CaLaIn2 [P4/mmm] by DFT (r2SCAN) -> plasma energy ħω_p 4.07 eV, Fermi-surface rms average of v_F 6.04 ×10⁵ m/s, λ × ρ_0 18.9 ×10⁻¹⁶ Ω m², minimum plasma energy ħω_p 3.73 eV, maximum plasma energy ħω_p 4.67 eV, resistivity scaling figure of merit ρλ for the best axis 14.4 ×10⁻¹⁶ Ω m²
Ba2Pt4Bi3Sb [P-4m2] by r²SCAN+rVV10 -> plasma energy ħω_p 3.65 eV, Fermi-surface rms average of v_F 4.91 ×10⁵ m/s, λ × ρ_0 21.0 ×10⁻¹⁶ Ω m², minimum plasma energy ħω_p 1.88 eV, maximum plasma energy ħω_p 4.27 eV, resistivity scaling figure of merit ρλ for the best axis 15.5 ×10⁻¹⁶ Ω m²
Mn2ZnN [R3m] by DFT (r2SCAN) -> plasma energy ħω_p 2.20 eV, Fermi-surface rms average of v_F 2.73 ×10⁵ m/s, λ × ρ_0 31.2 ×10⁻¹⁶ Ω m², minimum plasma energy ħω_p 1.69 eV, maximum plasma energy ħω_p 2.42 eV, resistivity scaling figure of merit ρλ for the best axis 26.6 ×10⁻¹⁶ Ω m²
Fe3Pt13 [Amm2] by DFT (r2SCAN) -> plasma energy ħω_p 4.61 eV, Fermi-surface rms average of v_F 3.95 ×10⁵ m/s, λ × ρ_0 11.8 ×10⁻¹⁶ Ω m², minimum plasma energy ħω_p 4.02 eV, maximum plasma energy ħω_p 5.04 eV, resistivity scaling figure of merit ρλ for the best axis 9.82 ×10⁻¹⁶ Ω m²
Pt8Ga2As [P4/mmm] by DFT (r2SCAN) -> plasma energy ħω_p 2.70 eV, Fermi-surface rms average of v_F 2.97 ×10⁵ m/s, λ × ρ_0 23.4 ×10⁻¹⁶ Ω m², minimum plasma energy ħω_p 2.65 eV, maximum plasma energy ħω_p 2.80 eV, resistivity scaling figure of merit ρλ for the best axis 22.0 ×10⁻¹⁶ Ω m²
Ni4AuZn3 [Pmma] by DFT (r2SCAN) -> plasma energy ħω_p 4.44 eV, Fermi-surface rms average of v_F 4.50 ×10⁵ m/s, λ × ρ_0 11.9 ×10⁻¹⁶ Ω m², minimum plasma energy ħω_p 4.05 eV, maximum plasma energy ħω_p 4.65 eV, resistivity scaling figure of merit ρλ for the best axis 10.8 ×10⁻¹⁶ Ω m²
Y5Co2 [C2/c] by DFT (r2SCAN) -> plasma energy ħω_p 1.25 eV, Fermi-surface rms average of v_F 1.28 ×10⁵ m/s, λ × ρ_0 44.0 ×10⁻¹⁶ Ω m², minimum plasma energy ħω_p 1.16 eV, maximum plasma energy ħω_p 1.33 eV, resistivity scaling figure of merit ρλ for the best axis 40.9 ×10⁻¹⁶ Ω m²
Ti5Ni4Ir [P4/mmm] by DFT (r2SCAN) -> plasma energy ħω_p 3.79 eV, Fermi-surface rms average of v_F 3.17 ×10⁵ m/s, λ × ρ_0 11.4 ×10⁻¹⁶ Ω m², minimum plasma energy ħω_p 1.23 eV, maximum plasma energy ħω_p 4.56 eV, resistivity scaling figure of merit ρλ for the best axis 7.95 ×10⁻¹⁶ Ω m²
Nb6VNi [I4/mmm] by DFT (r2SCAN) -> plasma energy ħω_p 3.89 eV, Fermi-surface rms average of v_F 3.35 ×10⁵ m/s, λ × ρ_0 12.1 ×10⁻¹⁶ Ω m², minimum plasma energy ħω_p 2.97 eV, maximum plasma energy ħω_p 4.28 eV, resistivity scaling figure of merit ρλ for the best axis 10.2 ×10⁻¹⁶ Ω m²
CaNi2P4 [I4/mmm] by DFT (r2SCAN) -> plasma energy ħω_p 2.53 eV, Fermi-surface rms average of v_F 4.01 ×10⁵ m/s, λ × ρ_0 32.5 ×10⁻¹⁶ Ω m², minimum plasma energy ħω_p 2.21 eV, maximum plasma energy ħω_p 2.68 eV, resistivity scaling figure of merit ρλ for the best axis 31.4 ×10⁻¹⁶ Ω m²
AcSi7P10 [P1] by DFT (r2SCAN) -> plasma energy ħω_p 2.51 eV, Fermi-surface rms average of v_F 4.73 ×10⁵ m/s, λ × ρ_0 39.8 ×10⁻¹⁶ Ω m², minimum plasma energy ħω_p 2.10 eV, maximum plasma energy ħω_p 2.86 eV, resistivity scaling figure of merit ρλ for the best axis 32.3 ×10⁻¹⁶ Ω m²
Sr2PtCuIn4 [Amm2] by DFT (r2SCAN) -> plasma energy ħω_p 4.28 eV, Fermi-surface rms average of v_F 6.59 ×10⁵ m/s, λ × ρ_0 19.0 ×10⁻¹⁶ Ω m², minimum plasma energy ħω_p 3.67 eV, maximum plasma energy ħω_p 4.59 eV, resistivity scaling figure of merit ρλ for the best axis 17.0 ×10⁻¹⁶ Ω m²
Mg5Pd6Au [Immm] by DFT (r2SCAN) -> plasma energy ħω_p 5.73 eV, Fermi-surface rms average of v_F 9.86 ×10⁵ m/s, λ × ρ_0 15.4 ×10⁻¹⁶ Ω m², minimum plasma energy ħω_p 4.98 eV, maximum plasma energy ħω_p 6.73 eV, resistivity scaling figure of merit ρλ for the best axis 11.5 ×10⁻¹⁶ Ω m²
Y3AuZn [Cmcm] by DFT (r2SCAN) -> plasma energy ħω_p 2.50 eV, Fermi-surface rms average of v_F 3.05 ×10⁵ m/s, λ × ρ_0 26.3 ×10⁻¹⁶ Ω m², minimum plasma energy ħω_p 2.02 eV, maximum plasma energy ħω_p 2.74 eV, resistivity scaling figure of merit ρλ for the best axis 22.7 ×10⁻¹⁶ Ω m²
Y3Cu2Ag3 [P-62m] by DFT (r2SCAN) -> plasma energy ħω_p 3.27 eV, Fermi-surface rms average of v_F 4.00 ×10⁵ m/s, λ × ρ_0 20.9 ×10⁻¹⁶ Ω m², minimum plasma energy ħω_p 3.07 eV, maximum plasma energy ħω_p 3.64 eV, resistivity scaling figure of merit ρλ for the best axis 15.9 ×10⁻¹⁶ Ω m²
Mg2Ni3Ga4 [Fmmm] by DFT (r2SCAN) -> plasma energy ħω_p 4.94 eV, Fermi-surface rms average of v_F 5.15 ×10⁵ m/s, λ × ρ_0 11.6 ×10⁻¹⁶ Ω m², minimum plasma energy ħω_p 3.86 eV, maximum plasma energy ħω_p 6.25 eV, resistivity scaling figure of merit ρλ for the best axis 7.81 ×10⁻¹⁶ Ω m²
La3CuAl3Ge2 [P-62m] by DFT (r2SCAN) -> plasma energy ħω_p 2.79 eV, Fermi-surface rms average of v_F 3.81 ×10⁵ m/s, λ × ρ_0 25.2 ×10⁻¹⁶ Ω m², minimum plasma energy ħω_p 2.37 eV, maximum plasma energy ħω_p 2.97 eV, resistivity scaling figure of merit ρλ for the best axis 22.4 ×10⁻¹⁶ Ω m²
FeRhCu [P4/nmm] by DFT (r2SCAN) -> plasma energy ħω_p 5.45 eV, Fermi-surface rms average of v_F 5.33 ×10⁵ m/s, λ × ρ_0 10.9 ×10⁻¹⁶ Ω m², minimum plasma energy ħω_p 5.00 eV, maximum plasma energy ħω_p 5.66 eV, resistivity scaling figure of merit ρλ for the best axis 9.39 ×10⁻¹⁶ Ω m²
La5Mg4Zn4 [I4/m] by DFT (r2SCAN) -> plasma energy ħω_p 2.23 eV, Fermi-surface rms average of v_F 2.59 ×10⁵ m/s, λ × ρ_0 28.5 ×10⁻¹⁶ Ω m², minimum plasma energy ħω_p 2.15 eV, maximum plasma energy ħω_p 2.38 eV, resistivity scaling figure of merit ρλ for the best axis 25.9 ×10⁻¹⁶ Ω m²
SrCaPd10 [Pmmm] by DFT (r2SCAN) -> plasma energy ħω_p 4.56 eV, Fermi-surface rms average of v_F 4.08 ×10⁵ m/s, λ × ρ_0 10.5 ×10⁻¹⁶ Ω m², minimum plasma energy ħω_p 4.12 eV, maximum plasma energy ħω_p 5.24 eV, resistivity scaling figure of merit ρλ for the best axis 7.27 ×10⁻¹⁶ Ω m²
Hf2Mo [I4/mmm] by DFT (r2SCAN) -> plasma energy ħω_p 4.67 eV, Fermi-surface rms average of v_F 3.90 ×10⁵ m/s, λ × ρ_0 9.29 ×10⁻¹⁶ Ω m², minimum plasma energy ħω_p 4.15 eV, maximum plasma energy ħω_p 4.92 eV, resistivity scaling figure of merit ρλ for the best axis 8.21 ×10⁻¹⁶ Ω m²
Sn6PTe3S2 [C2/m] by r²SCAN+rVV10 -> plasma energy ħω_p 3.73 eV, Fermi-surface rms average of v_F 7.05 ×10⁵ m/s, λ × ρ_0 26.5 ×10⁻¹⁶ Ω m², minimum plasma energy ħω_p 3.55 eV, maximum plasma energy ħω_p 3.95 eV, resistivity scaling figure of merit ρλ for the best axis 24.0 ×10⁻¹⁶ Ω m²
CeNi2Si2 [I4/mmm] by DFT (r2SCAN) -> plasma energy ħω_p 3.51 eV, Fermi-surface rms average of v_F 3.28 ×10⁵ m/s, λ × ρ_0 14.9 ×10⁻¹⁶ Ω m², minimum plasma energy ħω_p 3.26 eV, maximum plasma energy ħω_p 3.97 eV, resistivity scaling figure of merit ρλ for the best axis 11.8 ×10⁻¹⁶ Ω m²
CeNi4B [P6/mmm] by DFT (r2SCAN) -> plasma energy ħω_p 2.40 eV, Fermi-surface rms average of v_F 1.86 ×10⁵ m/s, λ × ρ_0 18.1 ×10⁻¹⁶ Ω m², minimum plasma energy ħω_p 1.88 eV, maximum plasma energy ħω_p 3.18 eV, resistivity scaling figure of merit ρλ for the best axis 11.6 ×10⁻¹⁶ Ω m²